First-principles data

Compound & Space group & Case & Theory & Remark & Result \\
\hline
Pt3Cd3Ga2 & Pmm2 & - & GGA-PBE & - & mean atomic volume 19 Å³/atom \\
BiSbSe3 & R3m & at 8 GPa & vdW-DF-cx & - & mean atomic volume 24 Å³/atom \\
InS & - & sheet, -1% biaxial strain in its plane & PW91 & - & ionization potential 5.8 eV \\
Cd3SbAs & Cmme & at 4.5 GPa & GGA-PBEsol & - & mean atomic volume 25 Å³/atom \\
SnSi3O8 & C2/m & -1% biaxial strain in the (010) plane & r²SCAN & - & calculated direct band gap 4.405 eV \\
FePtNi & I4mm & - & GGA-PBE & - & calculated band gap Eg 0.0 eV \\
FeSO4 & Cmcm & on the lattice of FeSeO4 & HSE & - & magnetic moment per atom 0.7 μB per atom \\
AlGa2Bi2N5 & I-4m2 & - & GGA-PBE & doubtful & total DOS at the Fermi energy 0.204 states/eV per atom \\
PbTiBa2O6 & Amm2 & - & GGA-PBEsol & without LO-TO splitting & top zone-centre optical mode 682 cm-1 \\
AlMoGe & P3212 & +2.4% biaxial strain in the (0001) plane & SCAN & - & calculated band gap Eg 0.0 eV \\
Ti2ZrPb3O9 & P4mm & +1% biaxial strain in the (001) plane & SevenNet-l3i5 (machine-learned potential) & doubtful: it relaxed to a cell whose proportions differ from the given one's by over 8% & strain energy Es 0.727 meV/atom; average in-plane stress (σxx + σyy)/2 (tensile > 0) 0.744 GPa \\
Al4GaYN6 & Cm & - & PET-MAD-S 1.6 (machine-learned potential) & - & polycrystalline shear modulus in the Voigt-Reuss-Hill approximation 86.25 GPa; Young's modulus (Voigt–Reuss–Hill average) 223.2 GPa; VRH Poisson's ratio 0.294; polycrystalline longitudinal elastic wave velocity vl 8.447 km/s; transverse wave speed cT in a polycrystalline solid 4.564 km/s; Debye characteristic temperature from elastic data 667.7 K \\